formula	case	functional	remark	migration barrier (in all three dimensions) [eV]
SiC (silicon carbide)	lanthanum hopping between interstitial positions, 3C, triply positive	DFT (r2SCAN)	this method missed its lab check	3.14